Q: What does optB88-vdW give for BaIr2As2 (I4/mmm)?
A: The DOS near EF (about ±0.2 eV) is 0.545 states/eV per atom.

Q: What does r²SCAN+SOC give for a Zn_In center (10-fold site) in hexagonal BaIr2In9 (#191) (sublattice concentration 1/18)?
A: The DOS near EF (about ±0.4 eV) is 0.207 states/eV per atom.

Q: What does PBE0@PBE give for a tetragonal BaSrZr2O6(100) slab (#121) (8.7 Å thin film)?
A: The calculated minimum direct band gap is 6.162 eV.

Task: estimate the mBEEF result for an orthorhombic Ta2W(110) slab (#63) (9.4 Å thin film).
Answer: DOS near EF (about ±0.2 eV) 0.969 states/eV per atom

Task: estimate the DFT-r2SCAN result for a tetragonal Sc5FeZn4(110) slab (#123) (4.6 Å thin film).
Answer: surface energy γ 1.44 J m⁻²

Task: estimate the PET-MAD-S 1.6+D3(BJ) (machine-learned potential) result for an orthorhombic HgZn4S3Se2(100) slab (#44) (7.9 Å thin film).
Answer: surface energy γ 0.56 J m⁻²

Task: estimate the SG4 result for a rhombohedral Sc4RhCu2Ga(10-10) slab (#166) (6.6 Å thin film).
Answer: DOS near EF (about ±0.2 eV) 0.704 states/eV per atom

Task: estimate the EAM (force field) result for rhombohedral Co3Ni3Cu (#160).
Answer: bulk elastic modulus 169 GPa